Formula; Space group; Case; Method; Remark; Result
ZrGeSi; C2/c; (001) surface, 6.8 Å film; GGA-PBEsol; -; "mean nearest-neighbour (NN) spacing 2.621 Å; vertical distance between the film's topmost and bottommost nuclei 4.678 Å; min. internuclear distance 2.471 Å"
rock-salt InAs; -; (001) facet, slab thickness = 14.1 Å; GGA-PBEsol; -; "mean nearest-neighbour (NN) spacing 2.789 Å; vertical distance between the film's topmost and bottommost nuclei 11.49 Å; min. internuclear distance 2.727 Å"
CoFe; Imma; (010) facet, slab thickness = 4.0 Å; GGA-PBEsol; -; "DOS near EF (about ±0.2 eV) 0.920 states/eV per atom; spin polarization near the Fermi level -62.34 %; max. atomic spin moment ms 2.729 Bohr magnetons"
AlB2-type ScB2; P6/mmm; (11-20) surface, 6.3 Å film; GGA-PBEsol; doubtful; DOS near EF (about ±0.2 eV) 0.604 states/eV per atom
K2NiF4-type Sr2VO4; -; -; revPBE; -; ΔEf -2.77 eV/atom
ScAlO3; R32; Mg substituting for Al, 25% Mg; r²SCAN; -; "calculated largest energy gap near the Fermi level 4.937 eV; calculated energy of the lowest unoccupied state relative to the highest occupied state 0.000 eV"
TiSiO4; I41md; -; rigid-ion Morse (force field); doubtful: the cell and its end members may not have kept one structure; mixing energy relative to TiO2 and SiO2 in the P42/mnm structure 55.86 meV atom⁻¹
SnSiO4; Fmmm; -; r²SCAN; -; conduction-band effective mass 0.56 m_0
In3GaTe2Se2; P3m1; -; LDA; -; ΔEf -0.39 eV/atom
Ta3TiSi8; C222; As_Si defect (next to 5 Si, 3 Ta and 2 Ti), 6.25% As-doped; r²SCAN; -; "lattice parameter a 8.506 Å; unit cell dimension b 8.605 Å; lattice parameter c 4.776 Å; ⟨dNN⟩ (dopant site, 10-fold coordination) 2.730 Å; change in average atomic volume 1.341 %"
FeTe2; -; (010)-cut slab, slab thickness of about 9 Å; r²SCAN+rVV10; doubtful; vacuum work function 4.64 eV
MnBi2Te4; R-3m; sheet, 2 layers; LDA; -; electron affinity χ 4.24 eV
Ag2CuAl; I-4m2; (100) surface, 5.7 Å film; GGA-PBEsol; -; "mean nearest-neighbour (NN) spacing 2.700 Å; vertical distance between the film's topmost and bottommost nuclei 3.913 Å; min. internuclear distance 2.638 Å"
In6Se3Te2S; -; free-standing 2D crystal; WC; doubtful; ionization potential (IP) 5.54 eV
WMoN2; P3m1; -; GGA-PBEsol; doubtful: the average over energy may be far from the value at the Fermi level itself, and can even change the other way; DOS near EF (about ±0.4 eV) 0.671 states/eV per atom
Cs3Rb2Ca2As3; Imm2; -; RPBE; -; conduction-band effective mass 0.20 m_0
In5PAs4; R3m; Ge substituting for As (site 1 of 4), 6.25% Ge; r²SCAN; doubtful: the moment doesn't fit the electron count, so bands are partly filled on this k-mesh; "net spin magnetic moment per cell 0.554 Bohr magnetons; max. atomic spin moment ms 0.097 Bohr magnetons"
Hg2SeTe; R3m; (11-20) facet, slab thickness = 9.1 Å; r²SCAN; -; E_surf 0.12 J/m^2
BN; -; (10-10)-cut slab, slab thickness of about 9 Å; WC; -; electron affinity χ 2.70 eV
HfTaNbN3; Cm; -; r²SCAN; -; DOS near EF (about ±0.4 eV) 0.314 states/eV per atom
Ga2AlP2Sb; Imm2; Fe_Ga defect (next to 2 P and 2 Sb), doped at 1 in 10, biaxially strained by -2.25% in the (001) plane (tetragonal {001}); GGA-PBEsol; doubtful: the moment doesn't fit the electron count, so bands are partly filled on this k-mesh; "net spin magnetic moment per cell 2.624 Bohr magnetons; max. atomic spin moment ms 1.986 Bohr magnetons"
MnP-type PtGe; Pnma; (100) surface, 5.7 Å film; LDA; doubtful; DOS near EF (about ±0.2 eV) 0.570 states/eV per atom
monoclinic BaBiO3; C2/m; -; AM05; -; DOS near EF (about ±0.4 eV) 0.112 states/eV per atom
RuNiSi2; P21; (100) surface, 9.1 Å film; GGA-PBEsol; -; E_surf 2.81 J/m^2
GeSiO4; P21/c; neutral Si_Ge defect, supercell of 36 atoms; HSE06@PBE; -; "calculated largest energy gap near the Fermi level 4.642 eV; calculated energy of the lowest unoccupied state relative to the highest occupied state 4.642 eV"
Fe; -; (111) film, about 8 Å thick; GGA-PBE; doubtful; DOS near EF (about ±0.2 eV) 2.330 states/eV per atom
IrAl3; C2/m; (010) surface, 8.7 Å film; SevenNet-l3i5 (machine-learned potential); -; E_surf 1.40 J/m^2
V3Bi2; R-3m; -; r²SCAN; -; DOS near EF (about ±0.4 eV) 0.832 states/eV per atom
Zn4TeSe2S; P-42m; -; PBEsol+D3(BJ); -; conduction-band effective mass 0.12 m_0
Fe2NiO3; I4/mmm; -; GGA-PBE; -; atomic volume 9.6 Å^3/atom
ScTe; P63/mmc; -; rSCAN; -; DOS near EF (about ±0.4 eV) 0.616 states/eV per atom
NiFe; -; (101)-cut slab, ~10 Å slab cut parallel to the {111} planes of the cubic parent structure; GGA-PBEsol; -; net magnetization 1.64 μB per atom